DFT results

CsIrGe (I4/mmm, #139) by DFT (r2SCAN) -> density 5.85 g cm⁻³, signed distance to the hull of all other phases (positive above) -77 meV per atom, cohesive energy per atom 4.24 eV per atom, electronic density of states at the Fermi level N(EF) 0.30 per eV per atom
CsTaNbS4 (Cmm2, #35) by DFT (r2SCAN) -> density 5.12 g cm⁻³, signed distance to the hull of all other phases (positive above) -14 meV per atom, cohesive energy per atom 5.28 eV per atom, electronic density of states at the Fermi level N(EF) 0.34 per eV per atom
ErPO4 (I41/amd) by DFT (r2SCAN) -> density 6.25 g cm⁻³, signed distance to the hull of all other phases (positive above) -183 meV per atom
beryllium dihydroxide (P-4m2, #115) by r²SCAN+rVV10 -> density 2.18 g cm⁻³, signed distance to the hull of all other phases (positive above) 124 meV per atom, cohesive energy per atom 4.58 eV per atom [measured: Be(OH)2 (P212121): density 1.909 g/cm³, cohesive energy 517.98 kcal/mol (single crystal, atomization enthalpy at 298.15 K)]
RaPdTl (C2/m, #12) by DFT (r2SCAN) -> density 9.68 g cm⁻³, signed distance to the hull of all other phases (positive above) -7 meV per atom, cohesive energy per atom 3.02 eV per atom, electronic density of states at the Fermi level N(EF) 0.60 per eV per atom
Mg2Cu2GaAl (Cmcm, #63) by DFT (r2SCAN) -> density 4.93 g cm⁻³, signed distance to the hull of all other phases (positive above) -9 meV per atom, cohesive energy per atom 3.17 eV per atom, electronic density of states at the Fermi level N(EF) 0.19 per eV per atom
WMoB6 (R3m) by DFT (r2SCAN) -> density 7.83 g cm⁻³, signed distance to the hull of all other phases (positive above) -2 meV per atom, cohesive energy per atom 6.67 eV per atom, electronic density of states at the Fermi level N(EF) 0.10 per eV per atom
PrPt6B2 (P6/mmm, #191) by DFT (r2SCAN) -> density 14.85 g cm⁻³, signed distance to the hull of all other phases (positive above) 57 meV per atom, electronic density of states at the Fermi level N(EF) 0.37 per eV per atom
Li2PtAl (F-43m, #216) by DFT (r2SCAN) -> density 7.21 g cm⁻³, signed distance to the hull of all other phases (positive above) -18 meV per atom, cohesive energy per atom 3.83 eV per atom, electronic density of states at the Fermi level N(EF) 0.33 per eV per atom
KCu4Sb2 (R-3m, #166) by DFT (r2SCAN) -> density 6.17 g cm⁻³, cohesive energy per atom 3.24 eV per atom, electronic density of states at the Fermi level N(EF) 0.241 per eV per atom
SnRu6Mo12Se24 (P-1, #2) by r²SCAN+rVV10 -> density 6.92 g cm⁻³
LaOs4B4 (P42/n, #86) by DFT (r2SCAN) -> density 13.47 g cm⁻³, signed distance to the hull of all other phases (positive above) -32 meV per atom, cohesive energy per atom 7.23 eV per atom, electronic density of states at the Fermi level N(EF) 0.68 per eV per atom
MgMnAu5Zn3 (P63mc, #186) by DFT (r2SCAN) -> density 12.48 g cm⁻³, signed distance to the hull of all other phases (positive above) 10 meV per atom, cohesive energy per atom 2.97 eV per atom, electronic density of states at the Fermi level N(EF) 0.29 per eV per atom
Nb4AlSn2Si (I4/mcm, #140) by DFT (r2SCAN) -> density 7.73 g cm⁻³, cohesive energy per atom 5.34 eV per atom, electronic density of states at the Fermi level N(EF) 0.517 per eV per atom
Cs2BeSiO4 (F-43m, #216) by DFT (r2SCAN) -> density 5.26 g cm⁻³, signed distance to the hull of all other phases (positive above) 54 meV per atom, cohesive energy per atom 5.19 eV per atom
ThSn3N (R-3m) by DFT (PBE) -> density 7.75 g cm⁻³, signed distance to the hull of all other phases (positive above) 38 meV per atom, cohesive energy per atom 4.82 eV per atom, electronic density of states at the Fermi level N(EF) 0.37 per eV per atom